Calculated properties

- hexagonal ruthenium metal in P6₃/mmc, No. 194, B-H interstitial pair, 96-site supercell, B–H distance 4.26 Å, no shared host neighbors, B coordinated by 6 Ru and H by 6 Ru: r²SCAN change in total relaxation volume on association of the two defects -0.1 Å³, maximum displacement d_max of the host atoms 0.13 Å, partial charge on boron from Bader analysis -0.05 e, d_min(B-Ru) 2.02 Å, partial charge on hydrogen from Bader analysis -0.20 e, d_min(H-Ru) 1.92 Å
- the aqueous cleavage of the Si-Si bond of Si(OH)F-Si on an edge of a ten-atom cage cut from silicon and capped with H, as on a (100) face (a cluster model of silicon) by HF2⁻ with NH4⁺, 3 further explicit waters, etchant at 1 mol/L, its parts already together, associative path: ωB97M-V/SMD//B3LYP-D4 (remark: this method missed its lab check) gas-phase electronic contribution to the activation free energy at 25 °C -18.7 kJ mol⁻¹, continuum solvation correction ΔΔG_solv to the free-energy barrier at 25 °C -1.0 kJ mol⁻¹, vibrational zero-point term in the activation Gibbs energy at T = 25 °C 6.8 kJ mol⁻¹, ΔH_therm contribution to ΔG‡(25 °C) -0.3 kJ mol⁻¹, contribution of the entropy of activation to ΔG‡ at 25 °C (−TΔS‡) 55.1 kJ mol⁻¹
- rutile TiO2 in P42/mnm, Cr on Ti's site, charge -1, spin 3/2, about D2h symmetry, nucleus: O with 2 Ti at 1.89 to 1.94 Å and 1 Cr at 1.98 Å, 1.98 Å from the atom with the most spin, mean of 4 alike: HSE06 ¹⁷O A-tensor eigenvalue of smallest magnitude 1.38 MHz, principal component of A(¹⁷O) with the second-largest magnitude 1.48 MHz, largest-magnitude principal value of the ¹⁷O hyperfine tensor 4.86 MHz, core-polarization contribution to the ¹⁷O isotropic hyperfine coupling constant -0.08 MHz
- gaseous AlH2(SiH3), name: dihydrido(silyl)aluminium: binary-encounter-Bethe (BEB) theory on G0W0 levels//ωB97X-D3(BJ) (remark: not checked against measurements) rate coefficient for ionization by electron impact (Maxwell–Boltzmann distribution, k_BT_e = 2 eV) 3.1e-16 m³/s, rate coefficient for ionization by electron impact (Maxwell–Boltzmann distribution, k_BT_e = 3 eV) 2.6e-15 m³/s, rate coefficient for ionization by electron impact (Maxwell–Boltzmann distribution, k_BT_e = 5 eV) 1.6e-14 m³/s, rate coefficient for ionization by electron impact (Maxwell–Boltzmann distribution, k_BT_e = 10 eV) 7.8e-14 m³/s
- a single Ti adatom on Al(111) under 1.5% of biaxial compression: r2SCAN+rVV10 nearest Al neighbor distance in the transition-state geometry of the most favorable hop 2.56 Å, hTS of the easiest hop (zero at the clean surface's outermost atom) 1.94 Å, absolute value of the Hirshfeld-projected spin moment on the adatom, easiest-hop TS 2.03 μB
- gas-phase ligand exchange between RuOF₄ and SiH₂I₂ to form RuOF₃I and SiH₂FI: transition-state theory with Eckart tunneling on PBE0-D3(BJ)//ωB97X-D3(BJ) (remark: not checked against measurements) decadic logarithm of the reaction rate constant in cm³ per molecule per second at 100 °C in the high-pressure limit -18.8, decadic logarithm of the reaction rate constant in cm³ per molecule per second at 200 °C in the high-pressure limit -18.0, decadic logarithm of the reaction rate constant in cm³ per molecule per second at 300 °C in the high-pressure limit -17.5, decadic logarithm of the reaction rate constant in cm³ per molecule per second at 400 °C in the high-pressure limit -17.0
- a regular Si-O bond near the interface of SiO2 on Si(001), 0.7 Å into the amorphous SiO2 from interface 1, total charge 0, reaction: among the atoms of Si-O + HCl, a step that breaks Cl-H and forms Si-Cl and O-H: HISS (remark: one path at one site in one model; a more direct path may be much lower; not checked against measurements) energy at the top of the minimum-energy path relative to the unreacted neutral site and isolated HCl 1.73 eV
- transfer of one I atom from adsorbed cyclo[CH(SiI)CHCHCHCH] to the surface, giving cyclo[CH(Si)CHCHCHCH]*, on the silicon-terminated (110) facet of Mo₅Si₃: harmonic transition-state theory on rev-vdW-DF2 (remark: this method missed its lab check on barriers; the barrier may be far too high, as the path may not begin at the reactant's lowest pose) base-10 logarithm of the per-site reverse rate constant in s⁻¹ at 300 °C and unit coverages 2.7
- hafnon (hafnium orthosilicate), interstitial zirconium (Zrᵢ), minimum-energy geometry along the jump path: HSE06 (remark: not checked against measurements) minimum eigenvalue of the elastic dipole tensor P(q = +2), electron chemical potential at the VBM (positive for a defect that expands the host) 8.1 eV, middle of the three eigenvalues of the elastic dipole P, charge state q = +2, Fermi level pinned at the VBM, P > 0 for expansion 22.4 eV, largest elastic dipole eigenvalue at charge +2, Fermi energy at the valence-band maximum (positive if the lattice expands) 33.0 eV
- amorphous gallium-zinc oxide (5:1 Ga:Zn), Zn atom (bonded to 4 O; 3.55 Å from the defect) at an O vacancy with one H 3.9 Å away (charge +1; as H on metal; the missing O was bonded to 3 Ga; the metals nearest to the vacant site are Ga at 1.8 Å, Ga at 2.1 Å, Ga at 2.4 Å, Ga at 2.9 Å and Ga at 3.2 Å): r²SCAN (remark: such values missed their lab check; a learned potential made the glass) ⁶⁷Zn NQCC (C_Q) -27.7 MHz, asymmetry parameter of the nuclear quadrupole interaction 0.82
- the gas-phase silylation Mo((CH3)3CN)2Cl2 + SiH4 → Mo((CH3)3CN)2(SiH3)Cl + HCl: r2SCAN-D4//ωB97X-D3(BJ) (remark: not checked against measurements) ΔH‡(298 K) relative to separated reactants on the singlet surface 121.7 kJ mol⁻¹
- 3C-silicon carbide in F4̄3m, No. 216, silicon self-interstitial (Siᵢ), overall spin moment 1 μB when the defect charge is +1, 0 μB when it is 0: HSE06 (remark: one charge is never the lowest (negative U)) E(+/0) - E_VBM 1.52 eV, E_CBM - E(+/0) 0.70 eV
- the aqueous cleavage of the Mo-N bond of MoO2(OH)-NHMoO2OH (a cluster model of the oxidised surface of a nitride of Mo) by H3PO4, 3 further explicit waters, etchant at 1 mol/L, a path on which the metal first binds the new group: LC-ωPBE-D3(BJ)/SMD//B3LYP-D4 (remark: this method missed its lab check; the change with temperature is unreliable; rough, as its top isn't a saddle; the metal has fewer neighbors than in many solids, so may react far more easily than its film; the metal may hold too few waters; ωB97M-V's barriers on metals are below measured ones; forms with a further bridge, which can be much lower, were left out) log10(k_Eyring/s⁻¹) per bond at 80 °C with 1 mol/L etchant 9.6, log10(k_Eyring/s⁻¹) per bond at 160 °C with 1 mol/L etchant 10.2
- sinoite (disilicon dinitride oxide), boron–oxygen defect pair (BSi–ON), charge -1, spin 1/2, about C1 symmetry, nucleus: O with 2 Si at 1.60 to 1.64 Å, 2.92 Å from the atom with the most spin: r2SCAN on HSE06 geometries (remark: this charge is never the stable one; in a test radical the isotropic part was over 25% off the all-electron value) ¹⁷O A_iso -56.1 MHz, ¹⁷O dipolar hyperfine coupling T (A∥ = a_iso + 2T) -8.68 MHz
- gaseous CHF2O, name: difluoromethoxy radical: G0W0@ωB97X-D3(BJ)//ωB97X-D3(BJ) (remark: not checked against measurements) electron binding energy of occupied level 13, numbered downward from the highest with degenerate levels taken together 23.4 eV, electron binding energy of occupied level 14, numbered downward from the highest with degenerate levels taken together 32.8 eV, electron binding energy of occupied level 15, numbered downward from the highest with degenerate levels taken together 34.4 eV, electron binding energy of occupied level 16, numbered downward from the highest with degenerate levels taken together 38.1 eV, electron binding energy of occupied level 17, numbered downward from the highest with degenerate levels taken together 40.3 eV
- Bi diffusion along the fcc Cu Σ3[11̄0](111) STGB: r²SCAN (remark: this method missed its lab check) segregation energy relative to the most stable site in bulk Cu (negative = favourable) 0.03 eV